First-principles data

According to rev-vdW-DF2, the reaction AlBr* → Al* + Br* on Al-terminated γ-TiAl(110) (remark: this method missed its lab check) has an intrinsic activation energy of the surface step, from the adsorbed reactant of 0.87 eV and a transition-state level on the energy profile, with the gas-phase reactant as zero of -1.50 eV.

At the r²SCAN+rVV10//rev-vdW-DF2 level, the reaction Ru(chd)(CO)3* → Ru(CO)3* + chd* on Ru(0001) precovered with 5.0 O per nm² (1.59 nm² cell, chd: 1,3-cyclohexadiene) (remark: the same calculation in rev-vdW-DF2 missed its lab check on clean surfaces' barriers; the path may rise further; only an estimate, as no saddle converged) shows an intrinsic activation energy of the surface step, from the adsorbed reactant of 3.25 eV.

According to rev-vdW-DF2, the reaction CH3CH2C(O)CHCHCCH* → CH3CHC(O)CHCHCCH* + H* on Mo(110) (remark: this method missed its lab check) has an intrinsic activation energy of the surface step, from the adsorbed reactant of 0.45 eV and a transition-state level on the energy profile, with the gas-phase reactant as zero of -5.76 eV.

At the RPBE//rev-vdW-DF2 level, Ru(C2H5)F4_ads → Ru(C2H4)F4_ads + H_ads on aluminum-terminated RuAl(100) shows an intrinsic activation energy of the surface step, from the adsorbed reactant of 2.47 eV.

According to RPBE//rev-vdW-DF2, N2(ads) → 2 N(ads) on Ir(211) (remark: a much lower path may exist) has an intrinsic activation energy of the surface step, from the adsorbed reactant of 2.02 eV and a transition-state level on the energy profile, with the gas-phase reactant as zero of 1.40 eV.

According to rev-vdW-DF2, the reaction Ti(N(CH3)2)2Cl* → Ti(N(CH3)2)Cl* + N(CH3)2* on Si-terminated C49-TiSi2(021) (axes a < c < b) (remark: this method missed its lab check) has an intrinsic activation energy of the surface step, from the adsorbed reactant of 0.10 eV.

At the r²SCAN+rVV10//rev-vdW-DF2 level, the reaction Ta((CH3)3CN)(NH3)* → Ta((CH3)3CN)* + NH3* on N-terminated ε-TaN(10-11) (remark: the same calculation in rev-vdW-DF2 missed its lab check; the barrier may be too low, as DFT didn't follow the whole path) shows an intrinsic activation energy of the surface step, from the adsorbed reactant of 0.84 eV.

At the optB88-vdW//rev-vdW-DF2 level, the reaction SiHCl3* → SiCl3* + H* on Ni/Si-terminated NiSi(111) precovered with 2.6 Si per nm² (1.16 nm² cell) (remark: the same calculation in rev-vdW-DF2 missed its lab check on clean surfaces' barriers) shows an intrinsic activation energy of the surface step, from the adsorbed reactant of 0.52 eV, a transition-state level on the energy profile, with the gas-phase reactant as zero of 0.00 eV and a transition-state energy relative to that on the clean surface, both referenced to the gas phase of 0.13 eV.

According to optB88-vdW//rev-vdW-DF2, SiCl2CH3* dissociation to SiClCH3* + Cl* at the (0001) surface of cobalt (remark: the same calculation in rev-vdW-DF2 missed its lab check) has an intrinsic activation energy of the surface step, from the adsorbed reactant of 0.06 eV.

According to optB88-vdW//rev-vdW-DF2, CH3OH_ads → CH2OH_ads + H_ads on silicon-terminated NiSi2(111) (remark: the same calculation in rev-vdW-DF2 missed its lab check) has an intrinsic activation energy of the surface step, from the adsorbed reactant of 1.74 eV and a transition-state level on the energy profile, with the gas-phase reactant as zero of 1.25 eV.

At the rev-vdW-DF2 level, the reaction Rh(acac)(cod)* → Rh(CH3C(O)CHC(CH2)O)(cod)* + H* on Rh(211) (acac: acetylacetonate, cod: 1,5-cyclooctadiene) (remark: this method missed its lab check) shows an intrinsic activation energy of the surface step, from the adsorbed reactant of 0.46 eV and a transition-state level on the energy profile, with the gas-phase reactant as zero of -2.48 eV.

At the RPBE//rev-vdW-DF2 level, CH3CC(ads) → CH2CC(ads) + H(ads) on Si-terminated IrSi(011) (axes b < a < c) shows an intrinsic activation energy of the surface step, from the adsorbed reactant of 1.32 eV.

At the r²SCAN+rVV10//rev-vdW-DF2 level, the reaction CH3C* → CH2C* + H* on Cu(111) (remark: the same calculation in rev-vdW-DF2 missed its lab check) shows an intrinsic activation energy of the surface step, from the adsorbed reactant of 1.06 eV.

According to RPBE//rev-vdW-DF2, the reaction Mo((CH3)3CNH2)N* → MoN* + (CH3)3CNH2* on Mo/N-terminated β-Mo2N(001) (remark: the saddle has no imaginary mode on a rigid slab; an earlier saddle may be higher; the saddle is mainly another motion than the bond's breaking) has an intrinsic activation energy of the surface step, from the adsorbed reactant of 0.98 eV.

According to r²SCAN+rVV10//rev-vdW-DF2, CCHCHCC* → CHCHCC* + C* on Al/Co-terminated CoAl(110) (remark: the same calculation in rev-vdW-DF2 missed its lab check; the slab's lower magnetic state isn't used) has an intrinsic activation energy of the surface step, from the adsorbed reactant of 1.57 eV.

At the r²SCAN+rVV10//rev-vdW-DF2 level, the reaction OH* → H* + O* on Si-terminated tetragonal MoSi2(112) precovered with 14.5 O per nm² (1.24 nm² cell) (remark: the same calculation in rev-vdW-DF2 missed its lab check on clean surfaces' barriers; the surface itself rearranges; the layer rearranges into a lower form than its reference; the layer has a lower arrangement that the search missed; counts from the reactant's rearranged layer; the top may be too high, as its layer is in a higher form than the reactant's; may include a further rebuilding of the surface) shows an intrinsic activation energy of the surface step, from the adsorbed reactant of 1.11 eV.